First-principles data

r2SCAN ΔSCF on r2SCAN+rVV10 geometries predicts that an N atom (in C6H17N2OZr; bonded to 2 C and Zr, and to Ga of the surface) of the adsorbed product of the step O-Zr(NEtMe)3* + H2O → O-Zr(NEtMe)2(OH)* + HNEtMe (earlier: Zr(NEtMe)4 binds at O-H and loses NEtMe as HNEtMe) on a-InGaZnO₄ (6.9 OH/nm²) (at a coverage of 0.86/nm²) (remark: not checked against measurements; one small patch, and a learned potential made the glass; the surface is metastable, as it has a lower form; the product may have lower forms) has a N 1s photoemission binding-energy shift ΔEb from the N site bonded to 2 C and Zr in an isolated TEMAZr molecule of 0.82 eV, an initial-state part of the N 1s shift (relative to N bonded to 2 C and Zr in gaseous Zr(NEtMe)4) of 1.65 eV and a final-state (screening) part of the N 1s shift (relative to N bonded to 2 C and Zr in gaseous Zr(NEtMe)4) of -0.83 eV.

PBEsol gives the 180° domain wall on (100) in polar orthorhombic (Pca21) HfO2 (with the tetragonal pattern kept and the polar layers in register, strained across the polar axis by +3% along a and 0% along b) (remark: not checked against measurements) an EDW of 230.8 mJ/m², a barrier for the whole wall to move one step, with oxygen staying in its cation tetrahedron of 127.0 mJ/m² and a polarization change across the domain wall, O staying in its cation tetrahedron of 95.0 μC/cm2.

r2SCAN+rVV10 predicts that a single W adatom on Sn-substituted Ta(110) (Sn in 1/4 of the top layer) (remark: not checked against measurements; a lower route may have been missed; the added element's arrangement is assumed) has an adatom migration barrier for hopping in the most favourable direction of 1.949 eV.

r2SCAN+rVV10 gives a freestanding (112)-oriented tetragonal ZrO₂ (P42/nmc) thin film with a thickness of 8 cation layers (O exchanged for NH on both surfaces at 3 per 37 Å² each, indexed to lattice parameters 3.6, 3.6 and 5.2 Å) (remark: not checked against measurements; sensitive to the arrangement of H) a magnitude of the vacuum potential step across the slab of 0.00 eV and an ionisation potential shift relative to the clean slab (measured from the bulk valence band maximum, averaged over the two faces) of -0.69 eV.

DD-PBE0 on HSE06 geometries gives the (C_O–C_Si) defect complex in alpha-quartz SiO₂ (P3₂21) (charge +1, spin 1/2, about C1 symmetry, nucleus: Si with 3 O at 1.60 to 1.62 Å and 1 C at 1.93 Å, 1.93 Å from the atom with the most spin) a Voronoi spin population of the atom of 0.005 electrons.

B3LYP-D4/C-PCM with no outer waters gives aqueous [TaO(C2H4NO2)(OH)3]⁻ (distorted octahedral, singlet, ligand bound by 1 amine N and 1 carboxyl O; ligand, in any protonation state: glycinate) a Ta–O(carboxyl) bond length of 2.247 Å, a d(Ta–N_amine) of 2.350 Å, a Ta–O distance (terminal oxo) of 1.781 Å, a min. bond length (Ta-OH) of 1.977 Å and a maximum Ta–OH bond distance of 2.008 Å.

r2SCAN predicts that C trapped at a vacancy of Ru in RuAl (Pm-3m) (C next to 2 Al and 3 Ru) has a ħω_min of the three C normal modes (frozen host) of 58 meV, a ħω_2 of C in the frozen host (ω1 ≤ ω2 ≤ ω3) of 88 meV and a ħω_max of the three C modes (fixed host) of 105 meV.

HSE06 on r2SCAN+rVV10 geometries predicts that gadolinium on the hafnium sublattice at the 90-degree head-to-tail (011) domain wall in Pca21-phase HfO₂ (b↔c twin, twin operation (a,c,b), charge state -1, defect at (0, 0, 0) in the nonpolar parent cell, wall area 74 Å² per defect, O atoms remain in their cation tetrahedra during wall motion) (remark: not checked against measurements) has a clean-wall barrier for an equal wall area of 0.060 eV.

HSE06 predicts that LuPdIn intermetallic (P6̄2m) (after r2SCAN structural relaxation) has a G/A (ballistic) across (0001) of 0.619 ×10¹⁵ S/m², a G/A (ballistic) across (101̄0) of 0.334 ×10¹⁵ S/m², a G/A (ballistic) across (112̄0) of 0.343 ×10¹⁵ S/m² and a G/A (ballistic) across (101̄1) of 0.603 ×10¹⁵ S/m².

r2SCAN+rVV10 gives polar orthorhombic (Pca21) HfO2 with Si on 6.25% of the cation sites ((001) film at -1% biaxial strain, one quasi-random Hf30Si2O64 cell) a mean Born effective charge on Si atoms of 4.37 e, a mean Born effective charge on Hf atoms of 5.18 e and a mean Born effective charge on O atoms of -2.57 e.

ωB97M-V//ωB97X-D3(BJ) gives the gas-phase dissociative electron attachment e⁻ + CHFI2 → CHI2⁻ + F (remark: not checked against measurements) a 0 K thermochemical threshold energy of 2.58 eV.

r2SCAN gives an interstitial O₂ in amorphous InGaZnO_x (In:Ga:Zn = 2:1:1) (cavity-adjacent position occupied in the 0 charge state by spin-triplet O₂, both O atoms uncoordinated by metal, εF at the CBM, chemical potential taken from O₂ gas) (remark: a learned potential made the glass; not checked against measurements, and a related check on crystals missed; without dispersion; one site in one model; in a larger cell the conduction band may take its electrons) a formation energy in charge state -2 of 0.06 eV.

r2SCAN-D4//ωB97X-D3(BJ) predicts that the reactant complex of the gas-phase ligand exchange WH2Cp2 + AlH3 → WH3Cp + AlH2Cp (singlet spin state) (remark: not checked against measurements; strong spin-orbit coupling is left out) has a ΔH_298 with respect to the isolated reactants of -94.2 kJ/mol.

ωB97X-D3(BJ) gives gaseous VOCl3⁺ (doublet, cation of: trichlorooxovanadium) a min. Hirshfeld spin on one Cl atom of 0.02 and a highest Hirshfeld-partitioned spin population at a single Cl center of 0.52.

transition-state theory with Eckart tunneling on ωB97M-V//ωB97X-D3(BJ) gives the gas-phase abstraction Ni(acac)2 + H → Ni(CH3C(O)CHC(CH2)O)(acac) + H2 (acac: acetylacetonate) (remark: not checked against measurements; a ground state's spin is unsure) a log₁₀ reaction probability per collision (100 °C, high-pressure limit) of -6.3, a log₁₀ reaction probability per collision (200 °C, high-pressure limit) of -5.5, a log₁₀ reaction probability per collision (300 °C, high-pressure limit) of -5.0 and a log₁₀ reaction probability per collision (400 °C, high-pressure limit) of -4.6.

r2SCAN predicts that the point defect Ir_Cu in Cu (Fm3̄m) (remark: not checked against measurements) has an Ir defect formation energy (reference: elemental bulk Ir) of 0.27 eV.

RPBE//r2SCAN+rVV10 predicts that the reaction AlMe3 → C3H8Al* + H* (by C-H scission, on the surface's metal atoms; AlMe3 = trimethylaluminium) on clean TiN (100) facet (slab cell with a surface area of 1.16 nm²) (remark: r2SCAN+rVV10 missed its lab check on barriers) has an energy barrier with respect to the adsorbed state of 2.02 eV and an apparent barrier (transition state vs. separated reactants) of 1.52 eV.

PBEsol gives a coherent, periodic multilayer of rock-salt-type MgO and BeO with layers parallel to (110) (1 and 1 cation planes in turn, stress-free, space group P21, pseudocubic axes a ≤ b, single domain at 0 K and fixed strain) (remark: not checked against measurements; the rock-salt cell is probably only metastable; r2SCAN+rVV10 misses the rise in permittivity seen in real (Be,Mg)O films) an average total (electronic + ionic) dielectric constant of 7.96, a static εr normal to the layers of 8.09, an a-axis static dielectric constant of 8.52, a static relative permittivity along the b axis of 7.68 and a static dielectric constant along c of 7.67.

RPBE ΔSCF on r2SCAN+rVV10 geometries gives a C atom (in CH3Ga; bonded to 3 H and Ga) of reacted GaMe3 (split into CH3Ga (on Ru) and 2 × CH3 (on Ru)) on (2×2)-O_hcp/Ru(0001) at θ_O = 0.25 (at a coverage of 0.99/nm²) (remark: not checked against measurements; other products may be lower) a C 1s core-level shift relative to C bonded to 3 H and Ga in gas-phase GaMe3, with the work function of the adsorbate-free surface added of -0.78 eV.

G₀W₀@r2SCAN + r2SCAN relaxation energies gives the point defect C_N in Al₇BN₈ (Cm) (ordered alloy, 2a site coordinated by 1 B and 3 Al at an average distance of 1.83 Å) (remark: an unsure finite-size correction; the host's gap may be too narrow; not converged with the cell's size; not checked against measurements) an E(2+/3+) - E_VBM of 1.03 eV.

r2SCAN gives CoSi₂ (cobalt silicide) (Fm3̄m) (CaF2-type, under pure shear stress on (111) along [1̄1̄2]) (remark: past the first instability in r2SCAN) an E_strain at shear strain γ = 35% of 244.5 meV/atom, an E_strain at shear strain γ = 38.5% of 302.6 meV/atom and an E_strain at shear strain γ = 42% of 363.8 meV/atom.

PBE0-D3(BJ)//ωB97X-D3(BJ) predicts that gaseous HNO3 (name: nitric acid) has a vertical ionization energy of 12.36 eV.

LDA predicts that 6-layer WSe₂ with AbA BcB CaC AbA BcB CaC stacking (registry given bottom first, anions in caps) (remark: not checked against measurements; the LDA lacks long-range dispersion) has an interlayer binding energy per interface of 12.45 meV Å⁻².

r2SCAN-D4//ωB97X-D3(BJ) gives the gas-phase dissociative ionization e⁻ + NHF → NF⁺ + H + 2 e⁻ (remark: not checked against measurements) a 0 K thermochemical threshold energy of 15.52 eV.

HISS gives oxygen interstitial (O_i) in a-In-Ga-Zn-O with In:Ga:Zn = 1:2:1 (peroxide-type site, coordination in charge state 0: O_a (Ga 1.87 Å, Zn 2.22 Å), O_b (Zn 1.96 Å, In 2.15 Å)) (remark: a learned potential made the glass; not checked against measurements, and a related check on crystals missed; a single hole may be bound too weakly; one site in one model) an effective correlation energy U of -1.76 eV.

r2SCAN+rVV10//rev-vdW-DF2 gives CF₃CHO* → CF₃CO* + H* on Rh(211) (remark: not checked against measurements; the slab's lower magnetic state isn't used) a ΔE_rxn (species adsorbed separately) of -0.44 eV.

ωB97M-V//ωB97X-D3(BJ) predicts that F⁻ formation from gaseous MoF₅(NCO) by electron-induced ion-pair dissociation, leaving MoF₄(NCO)⁺ (remark: not checked against measurements) has a 0 K thermochemical threshold energy of 9.54 eV.

transition-state theory on r2SCAN+rVV10 predicts that H2 adsorbed on 0.50 ML O/W(110) in the (2×1) phase (3-fold hollow sites) (slab cell with a surface area of 1.13 nm²) (remark: not checked against measurements) has a log10 of the prefactor of molecular desorption in s⁻¹ at 250 °C of 11.5, a log10 of the rate coefficient for molecular desorption in s⁻¹ at 150 °C of 11.8, a log10 of the rate coefficient for molecular desorption in s⁻¹ at 250 °C of 11.7, a log10 of the rate coefficient for molecular desorption in s⁻¹ at 350 °C of 11.7 and a log10 of the rate coefficient for molecular desorption in s⁻¹ at 450 °C of 11.6.

HSE06 on r2SCAN+rVV10 geometries predicts that N_O at the 180° (112̄0) DW in R3c-LiNbO₃ (Y-type wall, q = -1, defect at (0.625, 0.875, 0.25) in the rhombohedral cell of the paraelectric parent, 82 Å² of wall per defect) (remark: not checked against measurements) has a clean-wall barrier for an equal wall area of 0.219 eV.

rev-vdW-DF2//r2SCAN+rVV10 gives the reaction SiH2Cl2(g) → SiHCl2* + H* (dissociative adsorption) at the two atoms of one dimer (bare Si and bare Si) on clean strained-Si (001) surface (2×1, +1.5% in-plane strain) (lateral cell area of 2.44 nm²) (remark: not checked against measurements) an adsorption energy before reaction, E(adsorbed) − E(separated) of -0.37 eV and a ΔE_rxn from the separated reactants to the product of -2.21 eV.

rev-vdW-DF2 gives RhB (P63/mmc) a nearest-neighbor B-B distance of 2.072 Å, a nearest B–Rh separation of 2.203 Å and a nearest-neighbor Rh-Rh distance of 2.841 Å.

LAK on r2SCAN geometries gives a Ga atom (bonded to 4 O; 2.99 Å from the defect) at interstitial H (charge -1; as a hydroxyl; nearest metals Zn at 2.5 Å, Ga at 2.5 Å, In at 2.7 Å, Ga at 2.8 Å and Ga at 2.8 Å) in amorphous In-Ga-Zn-O (In:Ga:Zn = 2:2:1) (remark: such values missed their lab check; a learned potential made the glass; metals trap two of the electrons, and in HSE06 such forms are almost never as stable as charge +1) a ⁷¹Ga quadrupolar coupling constant C_Q of -12.9 MHz.